Relaxed structures from a DFT study of a Si vacancy near the interface of HfO2 on Si(001)

They can include metastable forms and reference structures, such as a clean host or a free molecule. Learned potentials proposed many of the starting structures, and made any amorphous part.

A periodic cell (H4Hf39O90Si103), relaxed in r2SCAN:
236
Lattice="10.8885 0 0 0 10.8885 0 -0.3885 -0.5417 31.6355" pbc="T T T"
O 1.306 9.206 0.191
Si 5.396 10.51 0.213
O 1.251 4.09 0.267
Si 0.061 10.244 0.437
Si 2.474 3.016 0.494
Si 7.552 3.114 0.701
Si 6.074 5.046 0.742
Si 0.032 5.123 0.672
Si 2.426 8.115 0.679
O 8.218 7.895 1.351
Si 1.256 1.176 1.654
Si 6.604 1.186 1.676
Si 4.023 9.394 1.805
Si 9.39 3.924 1.948
Si 4.122 4.067 1.876
Si 9.271 9.116 1.852
Si 1.228 6.637 1.999
Si 7.071 6.842 1.992
Si 10.82 2.5 3.144
Si 2.644 10.799 3.127
Si 8.048 10.751 3.066
Si 5.316 2.526 3.184
Si 5.416 8.055 3.173
Si 2.695 5.328 3.26
Si 10.774 8.029 3.309
Si 8.164 5.324 3.39
Si 9.424 1.182 4.499
Si 1.282 3.919 4.528
Si 1.293 9.44 4.545
Si 6.721 9.451 4.539
Si 3.96 1.229 4.576
Si 6.694 3.908 4.566
Si 4.038 6.712 4.576
Si 9.494 6.683 4.725
Si 2.615 2.597 5.934
Si 8.088 2.563 5.898
Si 5.354 5.307 5.929
Si 2.648 8.068 5.914
Si 8.061 8.085 5.941
Si 5.352 10.776 5.919
Si 10.779 10.758 5.908
Si -0.021 5.285 5.97
Si 1.232 1.25 7.275
Si 6.712 1.242 7.294
Si 9.439 3.945 7.267
Si 3.973 3.971 7.303
Si 1.306 6.692 7.31
Si 6.704 6.704 7.276
Si 3.99 9.422 7.281
Si 9.426 9.422 7.31
Si 2.611 -0.104 8.613
Si 8.084 5.342 8.602
Si 5.33 8.052 8.642
Si 8.06 -0.111 8.678
Si -0.106 2.614 8.65
Si 5.347 2.611 8.654
Si 2.638 5.337 8.693
Si -0.099 8.049 8.651
Si 3.942 1.252 9.998
Si 9.421 1.279 10.018
Si 1.239 3.975 10.034
Si 6.717 4.016 9.974
Si 3.999 6.709 10.043
Si 9.418 6.682 10.009
Si 1.268 9.434 9.988
Si 6.664 9.415 10.022
Si -0.076 -0.075 11.342
Si 8.071 2.686 11.345
Si 5.278 -0.102 11.373
Si 2.6 2.608 11.392
Si -0.113 5.346 11.403
Si 5.364 5.333 11.381
Si 8.007 8.015 11.355
Si 2.616 8.088 11.366
Si 6.62 1.373 12.623
Si 9.398 9.435 12.585
Si 3.98 3.979 12.724
Si 1.281 6.721 12.727
Si 1.242 1.267 12.794
Si 9.408 4.006 12.794
Si 6.674 6.672 12.808
Si 3.926 9.432 12.791
Si 8.021 -0.014 13.801
Si -0.16 8.104 13.966
Si 5.311 2.65 14.137
Si 2.681 5.363 14.091
Si 5.262 8.032 14.139
Si 2.584 -0.08 14.201
Si -0.085 2.673 14.164
Si 8.037 5.319 14.211
Si 6.706 9.555 15.157
Si 9.267 1.275 15.285
Si 9.49 6.736 15.415
Si 1.147 9.386 15.446
Si 1.331 4.06 15.514
Si 3.988 1.276 15.573
Si 6.622 3.988 15.618
Si 3.949 6.684 15.632
Si 8.133 8.313 16.448
Si 10.341 10.572 16.567
Si 0.354 5.838 16.717
Si 2.009 7.577 16.66
Si 5.576 -0.038 16.75
Si 7.718 2.256 16.779
Si 2.924 2.943 16.892
Si 5.157 5.18 17.112
O 9.195 9.459 17.214
O 6.678 1.067 17.328
O 6.996 7.632 17.35
O 4.042 3.996 17.586
O 10.562 0.44 18.018
H 8.432 2.792 17.963
O 5.006 9.886 17.971
H 2.193 7.995 18.067
O -0.026 5.418 18.231
O 2.327 2.334 18.286
O 5.72 5.76 18.54
Hf 5.947 8.025 19.021
Hf 9.184 10.272 19.306
O 7.668 9.03 19.407
Hf 0.951 1.435 19.456
O 1.637 10.331 19.538
O 3.881 7.928 19.579
Hf 3.644 10.038 19.705
O 10.529 2.875 19.778
O 8.043 0.941 19.893
O 4.291 1.105 19.919
O 8.548 6.195 19.855
O 5.932 3.057 20.043
Hf 10.079 4.898 19.971
Hf 3.897 3.217 20.192
O 10.065 8.792 20.313
O 2.437 4.608 20.476
Hf 6.791 4.999 20.452
O 5.444 9.778 20.638
O 8.462 3.819 20.656
O 6.479 7.169 20.747
O 10.443 0.422 20.778
Hf 6.201 0.948 20.778
O 2.044 2.019 21.063
O 4.772 5.114 21.054
Hf 3.292 6.672 21.138
Hf 8.338 7.898 21.178
Hf 9.163 2.053 21.383
O 0.305 5.338 21.547
Hf 0.814 9.636 21.477
O 1.475 7.702 21.58
O 2.904 10.122 21.631
O 7.581 9.95 21.89
O 7.26 1.996 22.195
O 3.994 2.945 22.234
Hf 1.627 3.874 22.282
O 4.379 7.722 22.329
O 9.093 6.406 22.428
O -0.267 2.894 22.544
O 6.857 4.985 22.509
O 5.187 0.536 22.641
Hf 3.144 0.933 22.728
Hf 5.654 9.174 22.751
O 2.984 5.501 22.933
O 10.144 8.802 22.867
Hf 0.116 6.829 23.005
Hf 4.959 4.6 23.22
O 1.009 -0.165 23.251
O 7.372 8.023 23.256
O 9.18 0.833 23.396
O 1.996 2.327 23.681
Hf 8.572 9.823 23.72
Hf 7.789 6.068 24.025
Hf 0.155 1.57 24.085
Hf 6.721 1.551 24.103
O 0.823 5.123 24.073
O 1.591 7.802 24.345
O 5.896 3.307 24.433
O 6.616 10.42 24.419
O 3.226 -0.208 24.459
O 5.68 6.066 24.508
O 4.921 8.634 24.758
O 9.884 6.737 24.852
Hf 2.574 6.081 24.969
O 3.611 4.324 25.082
O 8.516 4.495 25.227
Hf 1.548 9.657 25.243
O 0.204 2.957 25.533
O 5.065 1.38 25.586
O 8.758 9.682 25.718
O 0.64 0.494 25.795
O 7.947 1.597 25.763
Hf 10.497 4.908 25.789
O 7.594 7.089 25.868
Hf 4.664 10.333 25.877
Hf 5.631 7.321 26.103
Hf 4.378 3.084 26.369
O 3.658 6.877 26.514
O 1.388 5.78 26.574
Hf 9.342 7.84 26.592
O 0.247 8.82 26.709
O 2.92 9.591 26.758
Hf 7.777 3.377 26.859
O 5.921 4.307 26.878
O 6.072 9.258 27.052
Hf 7.937 -0.043 27.302
Hf 0.423 1.919 27.35
O 2.479 2.786 27.319
O 9.758 3.47 27.372
O 9.856 6.078 27.537
O 4.389 0.391 27.925
O 9.721 0.605 27.887
O 6.98 1.791 27.986
Hf 2.389 6.81 28.188
O 8.82 8.974 28.227
O 6.202 6.831 28.271
O 1.319 0.321 28.55
O 4.693 3.039 28.737
O 7.811 4.386 28.746
Hf -0.189 9.792 28.694
O 3.689 5.379 28.754
Hf 2.962 10.057 28.796
Hf 5.841 4.936 28.886
Hf 10.118 4.701 29.038
O 4.066 8.35 28.956
O 1.494 8.571 29.006
O 6.835 -0.354 29.13
O 0.525 3.052 29.095
Hf 2.499 3.695 29.135
Hf 6.024 8.63 29.136
O 1.208 5.456 29.184
Hf 5.538 1.232 29.259
O 4.296 -0.131 30.52
O 10.135 10.111 30.571
O 2.815 2.421 30.67
H 7.401 2.319 30.848
O 5.534 4.942 30.826
O 9.807 5.097 30.954
H 2.649 6.917 31.122
O 5.931 8.822 31.146

A periodic cell (H4Hf39O90Si103, charge +1, net moment 1 μB), relaxed in r2SCAN:
236
Lattice="10.8885 0 0 0 10.8885 0 -0.3885 -0.5417 31.6355" pbc="T T T"
O 1.361 4.138 0.193
O 1.293 9.287 0.194
Si 0.065 10.35 0.427
Si 5.432 10.525 0.386
Si 2.554 3.029 0.46
O 6.766 6.506 0.522
Si 6.185 4.916 0.577
Si 0.12 5.134 0.636
Si 7.748 3.093 0.743
Si 2.417 8.201 0.687
Si 7.004 8.009 1.161
Si 1.28 1.253 1.64
Si 6.675 1.239 1.738
Si 9.21 9.201 1.739
Si 4.189 4.131 1.827
Si 3.949 9.5 1.886
Si 9.511 3.96 1.98
Si 1.244 6.684 1.971
Si 5.505 8.223 3.088
Si 8.116 10.811 3.105
Si 2.581 -0.002 3.173
Si 0.018 2.55 3.188
Si 5.319 2.573 3.179
Si 2.749 5.388 3.216
Si 10.693 8.053 3.213
Si 8.185 5.28 3.362
Si 9.48 1.246 4.521
Si 1.344 3.996 4.53
Si 4.136 6.773 4.481
Si 1.232 9.454 4.501
Si 3.957 1.291 4.582
Si 6.707 3.929 4.556
Si 6.755 9.542 4.555
Si 9.435 6.735 4.661
Si 2.679 8.108 5.827
Si 5.355 -0.051 5.921
Si 10.794 -0.101 5.921
Si 8.111 2.603 5.903
Si -0.033 5.347 5.917
Si 5.384 5.361 5.9
Si 8.062 8.135 5.938
Si 2.64 2.662 5.952
Si 9.457 3.999 7.25
Si 3.986 9.46 7.248
Si 1.252 1.292 7.27
Si 6.724 1.288 7.297
Si 4.003 4.032 7.298
Si 1.327 6.74 7.252
Si 6.716 6.747 7.269
Si 9.432 9.459 7.313
Si 2.624 -0.067 8.604
Si -0.098 2.655 8.637
Si 8.098 5.384 8.594
Si -0.072 8.086 8.629
Si 5.327 8.091 8.621
Si 8.064 -0.076 8.678
Si 5.366 2.662 8.652
Si 2.64 5.384 8.668
Si 3.957 1.291 9.988
Si 9.429 1.318 10.009
Si 1.25 4.013 10.02
Si 6.734 4.058 9.974
Si 9.44 6.719 9.995
Si 3.999 6.75 10.03
Si 6.662 9.448 10.012
Si 1.279 9.472 9.979
Si -0.071 -0.041 11.332
Si 8.079 2.718 11.345
Si 8.015 8.047 11.34
Si 5.284 -0.069 11.37
Si 2.607 2.642 11.38
Si -0.104 5.376 11.396
Si 5.366 5.37 11.371
Si 2.621 8.123 11.361
Si 6.627 1.403 12.622
Si 9.402 9.467 12.575
Si 3.987 4.008 12.719
Si 1.288 6.749 12.722
Si 1.249 1.299 12.786
Si 9.418 4.035 12.792
Si 6.68 6.703 12.798
Si 3.93 9.464 12.788
Si 8.024 0.011 13.8
Si -0.159 8.13 13.957
Si 5.312 2.674 14.137
Si 2.686 5.387 14.09
Si 5.266 8.057 14.134
Si 2.584 -0.052 14.198
Si -0.079 2.698 14.164
Si 8.038 5.343 14.205
Si 6.707 9.577 15.155
Si 9.271 1.297 15.286
Si 9.493 6.758 15.409
Si 1.147 9.408 15.439
Si 1.338 4.081 15.518
Si 3.989 1.296 15.577
Si 6.626 4.008 15.617
Si 3.954 6.705 15.632
Si 8.131 8.328 16.443
Si 10.338 10.587 16.565
Si 0.355 5.859 16.717
Si 2.012 7.601 16.655
Si 5.577 -0.025 16.755
Si 7.718 2.272 16.779
Si 2.927 2.96 16.902
Si 5.162 5.196 17.115
O 9.19 9.474 17.217
O 6.678 1.082 17.331
O 6.998 7.648 17.353
O 4.047 4.012 17.599
O 10.56 0.447 18.022
H 8.428 2.806 17.968
O 5.012 9.895 17.98
H 2.196 8.028 18.06
O -0.03 5.434 18.23
O 2.341 2.353 18.309
O 5.729 5.769 18.548
Hf 5.95 8.022 19.026
Hf 9.182 10.267 19.305
O 7.668 9.025 19.427
Hf 0.947 1.432 19.453
O 1.633 10.328 19.542
O 3.882 7.923 19.586
Hf 3.641 10.029 19.703
O 10.523 2.871 19.78
O 8.029 0.925 19.909
O 4.277 1.098 19.934
O 8.54 6.193 19.866
Hf 10.073 4.894 19.962
O 5.92 3.049 20.051
Hf 3.881 3.209 20.173
O 10.06 8.787 20.319
O 2.425 4.599 20.48
Hf 6.781 4.996 20.457
O 8.452 3.812 20.648
O 5.437 9.777 20.651
O 10.437 0.419 20.783
Hf 6.186 0.952 20.788
O 6.472 7.171 20.768
O 2.03 2.007 21.07
O 4.761 5.109 21.055
Hf 3.28 6.663 21.136
Hf 8.336 7.889 21.186
Hf 9.149 2.052 21.377
Hf 0.808 9.625 21.471
O 0.29 5.32 21.551
O 1.459 7.689 21.582
O 2.898 10.11 21.633
O 7.564 9.925 21.925
O 7.253 1.989 22.213
O 3.982 2.932 22.227
Hf 1.618 3.857 22.279
O 4.359 7.713 22.341
O 9.079 6.389 22.438
O 10.61 2.874 22.544
O 6.844 4.953 22.52
O 5.183 0.53 22.658
Hf 3.139 0.919 22.724
Hf 5.646 9.15 22.749
O 2.97 5.493 22.929
O 10.126 8.786 22.878
Hf 0.104 6.812 23.004
Hf 4.935 4.575 23.21
O 1.007 -0.196 23.26
O 7.359 7.998 23.291
O 9.152 0.807 23.431
O 1.99 2.303 23.686
Hf 8.558 9.789 23.743
Hf 7.775 6.044 24.029
Hf 0.141 1.545 24.07
Hf 6.706 1.515 24.113
O 0.815 5.113 24.079
O 1.58 7.785 24.345
O 3.237 -0.245 24.471
O 5.839 3.257 24.457
O 5.673 6.028 24.509
O 6.568 10.388 24.454
O 4.925 8.564 24.791
O 9.863 6.719 24.861
Hf 2.561 6.067 24.973
O 3.591 4.324 25.06
O 8.502 4.463 25.231
Hf 1.534 9.637 25.228
O 0.161 2.935 25.506
O 5.069 1.326 25.64
O 0.634 0.474 25.787
O 7.911 1.563 25.801
Hf 10.489 4.891 25.784
O 8.695 9.646 25.751
O 7.579 7.021 25.925
Hf 4.673 10.278 25.876
Hf 5.615 7.243 26.113
Hf 4.367 3.056 26.325
O 1.38 5.753 26.581
O 3.66 6.807 26.561
Hf 9.329 7.811 26.609
O 0.222 8.817 26.687
O 2.916 9.533 26.763
Hf 7.785 3.352 26.856
O 5.923 4.319 26.878
O 6.02 9.148 27.131
Hf 7.947 -0.066 27.35
Hf 0.422 1.902 27.318
O 2.414 2.762 27.256
O 9.757 3.441 27.367
O 9.863 6.051 27.548
O 9.722 0.58 27.886
O 4.43 0.271 27.985
O 6.999 1.775 28.059
Hf 2.377 6.742 28.219
O 8.83 8.954 28.249
O 1.326 0.284 28.536
O 4.608 2.934 28.511
O 6.215 6.804 28.465
O 7.818 4.365 28.738
Hf -0.198 9.77 28.696
O 3.699 5.33 28.836
Hf 2.929 9.994 28.751
Hf 5.833 4.848 28.859
Hf 10.116 4.66 29.035
O 4.018 8.272 29.038
O 1.459 8.513 28.99
O 0.521 2.998 29.092
Hf 2.502 3.613 29.106
Hf 5.942 8.64 29.137
O 6.847 -0.395 29.188
O 1.211 5.389 29.188
Hf 5.535 1.242 29.278
O 4.517 -0.33 30.55
O 2.865 2.3 30.623
O 10.136 10.189 30.56
O 5.465 4.056 30.66
H 7.65 2.239 30.925
O 9.821 5.082 30.951
H 2.68 7.03 31.136
O 6.009 8.587 31.562

A periodic cell (H4Hf39O90Si103, charge +2), relaxed in r2SCAN:
236
Lattice="10.8885 0 0 0 10.8885 0 -0.3885 -0.5417 31.6355" pbc="T T T"
O 6.397 9.064 0.018
O 1.329 4.161 0.228
O 1.272 9.305 0.21
Si 0.047 10.376 0.409
Si 5.429 10.478 0.392
Si 2.533 3.068 0.494
Si 0.098 5.177 0.625
Si 7.605 3.118 0.703
Si 6.134 5.036 0.67
Si 2.396 8.219 0.695
O 6.974 6.447 1.044
Si 7.027 8.072 1.322
Si 1.248 1.286 1.633
Si 6.632 1.238 1.739
Si 9.201 9.269 1.784
Si 9.447 3.956 1.897
Si 4.157 4.173 1.875
Si 3.906 9.535 1.902
Si 1.216 6.711 1.983
Si 8.094 -0.016 3.136
Si 2.541 0.039 3.18
Si -0.021 2.584 3.178
Si 5.277 2.575 3.181
Si 2.717 5.436 3.246
Si 10.688 8.1 3.219
Si 5.453 8.315 3.161
Si 8.32 5.135 3.524
Si 9.454 1.301 4.537
Si 1.301 4.036 4.529
Si 4.097 6.826 4.511
Si 1.208 9.498 4.523
Si 3.913 1.323 4.601
Si 6.626 3.962 4.566
Si 6.725 9.622 4.599
Si 9.412 6.806 4.676
Si 10.764 -0.058 5.935
Si 8.105 2.661 5.921
Si -0.061 5.373 5.934
Si 5.341 5.413 5.928
Si 2.65 8.159 5.854
Si 5.316 0.008 5.958
Si 2.596 2.702 5.958
Si 8.014 8.183 5.961
Si 1.22 1.332 7.284
Si 6.681 1.355 7.313
Si 9.429 4.049 7.281
Si 3.959 4.071 7.308
Si 1.29 6.794 7.264
Si 6.684 6.786 7.291
Si 3.956 9.505 7.275
Si 9.402 9.503 7.323
Si 2.593 -0.024 8.623
Si 8.067 5.43 8.618
Si -0.106 8.132 8.646
Si 5.296 8.132 8.639
Si 8.034 -0.025 8.68
Si 5.327 2.715 8.673
Si 10.766 2.691 8.656
Si 2.601 5.424 8.676
Si 3.929 1.33 10.003
Si 9.401 1.354 10.02
Si 1.224 4.051 10.033
Si 6.705 4.1 9.989
Si 3.968 6.786 10.038
Si 9.414 6.761 10.012
Si 1.253 9.511 9.993
Si 6.635 9.491 10.018
Si -0.097 -0.006 11.343
Si 7.989 8.089 11.349
Si 5.258 -0.034 11.378
Si 2.582 2.679 11.394
Si 8.053 2.753 11.352
Si -0.129 5.411 11.406
Si 5.337 5.408 11.381
Si 2.595 8.157 11.37
Si 6.606 1.432 12.626
Si 9.382 9.498 12.585
Si 3.968 4.039 12.728
Si 1.27 6.776 12.729
Si 1.225 1.331 12.793
Si 9.396 4.064 12.797
Si 6.656 6.737 12.805
Si 3.909 9.493 12.793
Si 8.006 0.044 13.806
Si 10.71 8.152 13.959
Si 5.294 2.698 14.139
Si 2.67 5.416 14.098
Si 5.243 8.087 14.141
Si 2.564 -0.026 14.198
Si -0.101 2.727 14.171
Si 8.017 5.371 14.206
Si 6.695 9.6 15.152
Si 9.254 1.323 15.294
Si 9.482 6.773 15.409
Si 1.134 9.426 15.434
Si 1.327 4.1 15.519
Si 3.977 1.312 15.572
Si 6.613 4.026 15.614
Si 3.94 6.729 15.64
Si 8.116 8.342 16.433
Si 10.327 10.601 16.554
Si 0.347 5.876 16.716
Si 1.998 7.624 16.659
Si 5.564 -0.011 16.753
Si 7.699 2.292 16.789
Si 2.92 2.972 16.899
Si 5.155 5.208 17.109
O 9.18 9.486 17.201
O 6.655 1.104 17.332
O 6.978 7.655 17.329
O 4.042 4.023 17.591
O 10.564 0.444 18.014
H 8.404 2.83 17.978
O 5.003 9.897 17.966
H 2.174 8.058 18.062
O -0.026 5.43 18.224
O 2.354 2.348 18.306
O 5.737 5.767 18.54
Hf 5.958 8.011 19.026
Hf 9.197 10.245 19.297
Hf 0.96 1.409 19.443
O 7.689 8.996 19.412
O 1.64 10.306 19.525
O 3.888 7.899 19.57
Hf 3.645 10.004 19.687
O 10.54 2.85 19.775
O 8.546 6.167 19.844
O 8.044 0.902 19.891
O 4.281 1.072 19.934
O 5.933 3.023 20.022
Hf 10.083 4.87 19.951
Hf 3.895 3.184 20.148
O 10.083 8.758 20.295
Hf 6.795 4.971 20.434
O 2.441 4.572 20.464
O 8.464 3.786 20.632
O 5.454 9.748 20.623
O 10.452 0.393 20.775
Hf 6.2 0.931 20.765
O 6.486 7.153 20.763
O 4.778 5.077 21.034
O 2.041 1.979 21.059
Hf 3.292 6.628 21.114
Hf 8.361 7.857 21.167
Hf 9.166 2.028 21.363
O 0.31 5.284 21.535
Hf 0.819 9.591 21.455
O 1.475 7.655 21.563
O 2.905 10.082 21.62
O 7.588 9.889 21.903
O 7.269 1.963 22.188
O 4.002 2.896 22.203
Hf 1.631 3.817 22.26
O 4.369 7.679 22.32
O 9.099 6.345 22.415
O -0.265 2.84 22.546
O 6.862 4.922 22.496
O 5.21 0.492 22.642
Hf 3.169 0.893 22.697
Hf 5.671 9.104 22.716
O 10.135 8.739 22.848
O 2.992 5.45 22.912
Hf 0.123 6.772 22.982
Hf 4.959 4.531 23.182
O 1.006 -0.248 23.262
O 7.382 7.959 23.271
O 9.165 0.778 23.417
O 2.008 2.26 23.666
Hf 8.579 9.755 23.716
Hf 7.801 6.002 24.005
Hf 0.164 1.504 24.064
Hf 6.743 1.483 24.089
O 0.832 5.064 24.058
O 1.595 7.74 24.326
O 5.866 3.217 24.42
O 6.6 10.358 24.444
O 3.257 -0.27 24.45
O 5.693 5.981 24.488
O 9.89 6.668 24.84
O 4.957 8.541 24.752
Hf 2.577 6.018 24.937
O 3.613 4.269 25.052
O 8.524 4.416 25.225
Hf 1.56 9.599 25.199
O 0.216 2.89 25.516
O 5.104 1.304 25.633
O 8.745 9.601 25.725
O 0.674 0.435 25.785
O 7.955 1.524 25.779
Hf 10.508 4.836 25.763
Hf 4.706 10.254 25.832
O 7.605 6.997 25.886
Hf 5.635 7.208 26.068
Hf 4.4 3.029 26.323
O 3.666 6.805 26.499
O 1.397 5.701 26.558
Hf 9.364 7.763 26.575
O 0.262 8.768 26.68
O 2.951 9.496 26.736
Hf 7.814 3.291 26.849
O 5.954 4.238 26.86
O 6.051 9.122 27.099
Hf 7.996 -0.123 27.315
Hf 0.463 1.854 27.32
O 2.503 2.694 27.293
O 9.785 3.396 27.369
O 9.885 6.002 27.534
O 9.768 0.53 27.864
O 4.465 0.233 27.963
O 7.052 1.689 28.035
Hf 2.386 6.699 28.154
O 8.869 8.899 28.224
O 6.241 6.76 28.345
O 1.36 0.239 28.543
O 4.721 2.91 28.686
O 3.71 5.265 28.672
Hf -0.166 9.718 28.681
Hf 2.96 9.938 28.71
O 7.822 4.295 28.758
Hf 5.862 4.834 28.849
Hf 10.157 4.628 29.018
O 4.06 8.225 29.017
O 1.492 8.47 28.984
O 0.564 2.97 29.086
Hf 2.544 3.592 29.112
Hf 5.986 8.579 29.067
O 6.912 -0.484 29.182
O 1.247 5.362 29.192
Hf 5.599 1.136 29.254
O 4.56 -0.382 30.548
O 10.122 10.176 30.538
O 2.875 2.339 30.687
O 5.383 4.707 30.767
H 7.488 2.295 30.87
O 9.817 5.1 30.928
H 2.673 7.045 31.157

A periodic cell (H4Hf39O90Si103, charge +2), relaxed in r2SCAN:
236
Lattice="10.8885 0 0 0 10.8885 0 -0.3885 -0.5417 31.6355" pbc="T T T"
O 6.451 6.356 0.149
O 1.285 9.235 0.108
O 1.32 4.092 0.203
Si 0.112 10.35 0.397
Si 5.303 10.464 0.356
Si 2.488 2.957 0.488
Si 7.607 3.032 0.605
Si 0.066 5.081 0.642
Si 2.373 8.139 0.645
Si 6.71 7.829 0.927
O 8.297 8.153 1.06
Si 6.314 4.994 1.227
Si 1.255 1.206 1.661
Si 6.593 1.167 1.67
Si 9.351 9.267 1.78
Si 9.417 3.834 1.874
Si 4.136 4.065 1.851
Si 3.853 9.447 1.875
Si 1.204 6.632 1.954
Si 5.417 8.117 2.979
Si 10.817 2.482 3.144
Si 7.915 5.156 3.098
Si 8.069 10.782 3.058
Si 5.256 2.47 3.172
Si 2.68 5.323 3.211
Si 10.696 8 3.232
Si 2.515 10.819 3.185
Si 6.697 9.451 4.45
Si 9.422 1.186 4.509
Si 6.665 3.809 4.544
Si 1.25 3.933 4.49
Si 9.251 6.636 4.472
Si 4.076 6.703 4.453
Si 1.199 9.387 4.533
Si 3.888 1.215 4.577
Si 10.709 5.295 5.804
Si 2.645 8.039 5.827
Si 8.063 2.526 5.902
Si 2.563 2.61 5.92
Si 5.338 5.283 5.855
Si 7.994 8.056 5.853
Si 5.307 10.745 5.865
Si 10.737 10.727 5.909
Si 9.401 3.946 7.224
Si 1.221 6.669 7.174
Si 6.662 6.685 7.223
Si 3.949 9.397 7.233
Si 1.197 1.237 7.252
Si 6.666 1.202 7.261
Si 3.94 3.975 7.258
Si 9.363 9.381 7.26
Si 2.584 -0.118 8.577
Si 8.012 -0.146 8.644
Si 5.311 2.6 8.609
Si 10.745 2.611 8.613
Si 2.56 5.331 8.61
Si 8.049 5.337 8.563
Si 5.289 8.031 8.597
Si 10.76 8.029 8.586
Si 6.684 4.004 9.934
Si 1.232 9.418 9.942
Si 3.914 1.242 9.964
Si 9.38 1.264 9.972
Si 1.206 3.965 9.996
Si 3.935 6.696 9.982
Si 9.394 6.67 9.967
Si 6.621 9.39 9.992
Si -0.108 -0.083 11.3
Si 5.25 -0.111 11.347
Si 8.04 2.676 11.313
Si 5.316 5.325 11.33
Si 7.983 8.003 11.32
Si 2.583 8.082 11.332
Si 2.572 2.601 11.356
Si -0.139 5.337 11.371
Si 6.595 1.364 12.601
Si 9.37 9.428 12.553
Si 3.952 3.969 12.695
Si 1.256 6.713 12.701
Si 1.216 1.258 12.76
Si 9.384 3.996 12.765
Si 6.64 6.661 12.765
Si 3.897 9.425 12.765
Si 8.003 -0.019 13.782
Si 10.707 8.104 13.939
Si 5.288 2.646 14.116
Si -0.101 2.668 14.14
Si 2.663 5.357 14.07
Si 5.244 8.027 14.113
Si 2.561 -0.081 14.179
Si 8.01 5.316 14.178
Si 6.689 9.55 15.141
Si 9.254 1.27 15.267
Si 9.469 6.734 15.388
Si 1.127 9.383 15.425
Si 1.319 4.053 15.502
Si 3.97 1.273 15.564
Si 6.605 3.985 15.596
Si 3.934 6.677 15.614
Si 8.131 8.321 16.433
Si 1.994 7.575 16.64
Si 10.333 10.577 16.56
Si 5.569 -0.037 16.741
Si 0.336 5.836 16.693
Si 7.707 2.256 16.757
Si 2.922 2.95 16.892
Si 5.157 5.184 17.105
O 9.185 9.468 17.219
O 6.67 1.068 17.324
O 7.005 7.648 17.359
O 4.045 3.997 17.609
H 8.421 2.795 17.942
O 10.567 0.444 18.02
H 2.182 7.992 18.049
O 5.014 9.898 17.986
O -0.042 5.42 18.215
O 2.342 2.357 18.312
O 5.731 5.764 18.539
Hf 5.958 8.041 19.012
Hf 9.185 10.279 19.308
O 7.672 9.04 19.432
Hf 0.952 1.438 19.451
O 3.89 7.954 19.591
O 1.645 10.345 19.558
Hf 3.655 10.053 19.708
O 10.541 2.884 19.808
O 8.045 0.944 19.923
O 4.278 1.128 19.946
O 8.557 6.213 19.878
Hf 10.088 4.91 19.958
O 5.925 3.072 20.054
Hf 3.882 3.237 20.144
O 10.065 8.81 20.339
Hf 6.795 5.023 20.438
O 2.439 4.631 20.478
O 8.462 3.831 20.642
O 5.452 9.816 20.664
O 10.45 0.437 20.797
Hf 6.197 1.004 20.783
O 6.48 7.189 20.759
O 4.775 5.142 21.049
O 2.046 2.043 21.071
Hf 3.288 6.7 21.133
Hf 8.341 7.9 21.189
Hf 9.175 2.078 21.384
Hf 0.815 9.654 21.487
O 0.301 5.337 21.559
O 1.469 7.716 21.592
O 2.905 10.139 21.648
O 7.596 9.927 21.935
O 7.277 2.027 22.217
O 4.005 2.975 22.226
Hf 1.638 3.884 22.276
O 4.387 7.735 22.346
O 6.862 5.002 22.516
O 9.098 6.412 22.459
O -0.263 2.902 22.583
O 5.211 0.574 22.658
Hf 3.17 0.957 22.708
Hf 5.668 9.183 22.739
O 2.973 5.546 22.918
O 10.155 8.803 22.907
Hf 0.121 6.828 23.007
Hf 4.949 4.63 23.167
O 1.006 -0.164 23.29
O 7.365 8.009 23.311
O 9.171 0.841 23.464
O 2.016 2.326 23.693
Hf 8.583 9.815 23.745
Hf 7.795 6.061 24.047
Hf 0.176 1.584 24.107
Hf 6.752 1.556 24.116
O 0.835 5.132 24.103
O 1.61 7.806 24.362
O 3.264 -0.216 24.457
O 5.907 3.34 24.484
O 6.601 10.43 24.453
O 5.688 6.04 24.553
O 4.94 8.609 24.803
O 3.585 4.333 24.949
O 9.885 6.716 24.877
Hf 2.568 6.105 24.981
Hf 1.57 9.673 25.225
O 8.51 4.478 25.31
O 5.086 1.37 25.568
O 0.271 2.959 25.607
O 0.685 0.505 25.819
O 7.948 1.595 25.82
Hf 10.522 4.901 25.814
O 8.711 9.654 25.762
O 7.6 7.045 25.943
Hf 4.7 10.337 25.864
Hf 5.64 7.302 26.112
Hf 4.427 3.137 26.174
O 1.42 5.765 26.611
O 3.717 6.763 26.585
Hf 9.365 7.823 26.603
O 0.248 8.844 26.68
O 2.967 9.594 26.761
Hf 7.796 3.338 26.913
O 5.848 4.237 27.12
O 6.072 9.24 27.139
Hf 7.948 -0.1 27.362
Hf 0.384 1.865 27.389
O 9.741 3.414 27.439
O 2.838 2.879 27.454
O 9.901 6.056 27.566
O 9.737 0.591 27.894
O 4.441 0.426 28.017
O 6.972 1.725 28.04
O 8.87 8.96 28.249
Hf 2.473 6.762 28.269
O 1.346 0.303 28.533
O 6.282 6.828 28.462
Hf -0.152 9.756 28.694
O 7.845 4.358 28.842
Hf 2.983 10.055 28.756
O 0.645 3.053 29.04
Hf 10.22 4.689 29.047
Hf 5.935 4.883 29.039
O 3.815 5.378 29.01
O 4.045 8.293 28.961
O 1.514 8.534 28.972
Hf 5.971 8.639 29.137
O 6.925 -0.436 29.287
Hf 2.619 3.657 29.266
O 1.301 5.421 29.25
Hf 5.628 1.195 29.392
O 5.008 3.125 29.58
O 4.436 -0.371 30.513
O 10.161 10.215 30.54
O 2.748 2.172 30.655
H 7.42 2.22 30.76
O 9.83 5.072 30.935
H 2.685 6.97 31.12
O 5.807 8.499 31.451
